First-principles data

crystal	system	functional	remark	length of the shortest aluminum–aluminum bond [angstrom]	maximum bond distance r_max(Al–Al) [angstrom]	length of the Al-N bond to the adsorbed species [angstrom]
clean Al(111) surface	surface Al atom (bonded to 6 Al, and to N of the adsorbate; 0.7 Å above the adsorbate-free surface's top heavy atom) beside the adsorbed product of the step SiH3(NiPr2) → SiH3* + NiPr2*, adsorbate coverage of 0.91 per nm²	r²SCAN+rVV10	the product may have lower forms	2.88	2.94	1.84